DFT-LDA run on Ni2AuSn2 [#156] finished: density of states within about 0.2 eV of the Fermi energy = 0.416 states/eV per atom
r2SCAN meta-GGA run on Sr2NiAuAl4 [#38], -2% (001) biaxial strain finished: density of states within about 0.2 eV of the Fermi energy = 0.443 states/eV per atom, ⟨σ_∥⟩ (tension positive) = -3.245 GPa
GGA-PBEsol run on Fe7Ni2 [#164], +1.2% (0001) biaxial strain finished: density of states within about 0.2 eV of the Fermi energy = 1.124 states/eV per atom, spin polarisation of the electronic states near the Fermi level = -67.39 %, highest spin moment of any atom = 2.630 μB, MAE (positive for easy axis) = -0.022 meV atom⁻¹, uniaxial magnetocrystalline anisotropy constant K_u (positive for easy axis) = -0.313 MJ/m³, orbital magnetic moment of the most magnetic element = 0.047 μB
GGA-PBEsol run on W5Ni4 [#139] finished: density of states within about 0.2 eV of the Fermi energy = 0.768 states/eV per atom
HSE06 hybrid DFT run on IrNiCu3Al5 [#99] finished: density of states within about 0.2 eV of the Fermi energy = 0.237 states/eV per atom
HSE06+D3(BJ) run on Zr3SSe3Te2 [#156], -1.2% (0001) biaxial strain finished: density of states within about 0.2 eV of the Fermi energy = 0.136 states/eV per atom
r²SCAN+rVV10 run on Ta3Cr2 [#139] finished: density of states within about 0.2 eV of the Fermi energy = 1.146 states/eV per atom
GGA-PBEsol run on Co3Ga [#221] finished: density of states within about 0.2 eV of the Fermi energy = 1.610 states/eV per atom, Fermi-surface average of v_F = 1.500 10⁵ m/s, spin polarisation of the electronic states near the Fermi level = -83.59 %, highest spin moment of any atom = 1.333 μB, MAE (positive for easy axis) = 0.000 meV atom⁻¹, uniaxial magnetocrystalline anisotropy constant K_u (positive for easy axis) = 0.000 MJ/m³
HSE06 hybrid DFT run on ordered Hf0.5Ti0.5MoN [#6], shear strain of +2.25% between the [001] and [010] directions finished: density of states within about 0.2 eV of the Fermi energy = 0.313 states/eV per atom
GGA-PBEsol run on Fe5Sn [#12], FM ordering finished: density of states within about 0.2 eV of the Fermi energy = 0.702 states/eV per atom, spin polarisation of the electronic states near the Fermi level = -17.73 %, highest spin moment of any atom = 2.395 μB
HSE06 hybrid DFT run on HfZr4C4As [#139] finished: density of states within about 0.2 eV of the Fermi energy = 0.145 states/eV per atom
HSE12s run on Ta3Ag [Cmmm], at 8 GPa finished: density of states within about 0.2 eV of the Fermi energy = 0.646 states/eV per atom, Fermi-surface average of v_F = 4.683 10⁵ m/s, Hill-averaged shear modulus G_H = 60.56 GPa, Young's modulus (Voigt–Reuss–Hill average) = 165.2 GPa, ν_H = 0.364, polycrystalline longitudinal elastic wave velocity v_l = 4.245 km/s